Simulation summary

| crystal | space group | functional | vibrational Helmholtz energy A_vib at 50 K [meV per atom] | vibrational Helmholtz energy A_vib at 100 K [meV per atom] | vibrational Helmholtz energy A_vib at 200 K [meV per atom] | vibrational Helmholtz energy A_vib at 298 K [meV per atom] | vibrational Helmholtz energy A_vib at 600 K [meV per atom] | vibrational Helmholtz energy A_vib at 1000 K [meV per atom] |
|---|---|---|---|---|---|---|---|---|
| KBe2B3O7 | C2/c | r2SCAN | 116 | 115 | 109 | 98 | 38 | -90 |
| Ge2P2S6 | Pc, #7 | r²SCAN+rVV10 | 46 | 42 | 26 | 0.0 | -118 | -333 |
| CuIn2SeS3 | P1 | r2SCAN | 31 | 26 | 5 | -27 | -167 | -412 |
| CuMgScSe3 | Cmcm | r2SCAN | 26 | 21 | -1 | -35 | -181 | -435 |
| HfZr2Ni4Sb4 | I-42m | r2SCAN | 31 | 28 | 10 | -18 | -148 | -381 |
| MoZrScO6 | P42nm, #102 | r²SCAN+U | 67 | 66 | 58 | 43 | -40 | -205 |
| BaK4Si3O9 | Ama2, #40 | r2SCAN | 69 | 67 | 53 | 32 | -67 | -253 |
| CdCs2Te2 | Ibam, #72 | r²SCAN+rVV10 | 11 | -1 | -40 | -91 | -292 | -619 |
| pyrite-type magnesium ditelluride | - | r²SCAN+rVV10 | 24 | 18 | -7 | -43 | -197 | -461 |
| AgYTe2O8 | I-4, #82 | r2SCAN | 62 | 60 | 48 | 28 | -70 | -255 |
| RuSmAsO | P4/nmm, #129 | r2SCAN | 42 | 39 | 24 | 0.0 | -117 | -330 |
| IrMgBiO6 | P-31c, #163 | r2SCAN | 66 | 64 | 55 | 39 | -47 | -217 |
| AgCaSb | Pnma, #62 | r2SCAN | 20 | 13 | -15 | -54 | -219 | -498 |
| Mg2ScMoO6 | P1 | r²SCAN+U | 71 | 70 | 64 | 51 | -25 | -181 |
| NbZrO4F | P2221, #17 | r2SCAN | 66 | 64 | 54 | 37 | -53 | -227 |
| HfBaN2 | P4/nmm, #129 | r2SCAN | 52 | 49 | 34 | 10 | -101 | -306 |
| CuK2Cs4Si2O8 | P42/mnm, #136 | r2SCAN | 56 | 52 | 34 | 8 | -110 | -322 |
| V2Sr3O3S4 | P63, #173 | r2SCAN | 47 | 44 | 28 | 3 | -113 | -325 |
| Ba3P3N7 | P2/c, #13 | r2SCAN | 86 | 84 | 75 | 59 | -21 | -179 |
| GaCuI4 | I-4, #82 | r²SCAN+rVV10 | 17 | 8 | -25 | -70 | -250 | -549 |
| Sr3SeO6 | P21/c | r2SCAN | 60 | 58 | 46 | 27 | -70 | -254 |
| Ga7Ni3 | Im-3m, #229 | r2SCAN | 29 | 25 | 5 | -26 | -165 | -408 |
| Ag2La | Imma, #74 | r2SCAN | 15 | 6 | -26 | -71 | -252 | -553 |
| K3Nb3O6(BO3)2 | P31m | r2SCAN | 76 | 74 | 63 | 45 | -44 | -216 |